{"formula": "Ca4Mg2Te5S", "sg": "C2/m", "xc": "DFT (PBEsol)", "volume [Å³ per atom]": 28.0}
{"formula": "YNi2Ga2C", "sg": "P4/mmm", "xc": "r2SCAN meta-GGA", "density [g/cm³]": 7.233, "mean distance to the nearest neighbour [Å]": 2.234, "lattice constant a [Å]": 3.950, "lattice constant c [Å]": 5.263, "mean distance from the Ni site to its 2 nearest neighbours [Å]": 1.975}
{"formula": "Cs3Rb2AgSb2", "sg": "R-3m", "xc": "r2SCAN meta-GGA", "electron effective mass [electron masses]": 0.21}
{"formula": "Au3Cu", "sg": "I4/mmm", "case": "-1.2% biaxial strain in the (100) plane", "xc": "PET-OMAD-S (machine-learned potential)", "lowest optical phonon at the zone centre (negative if imaginary) [cm⁻¹]": 83.84}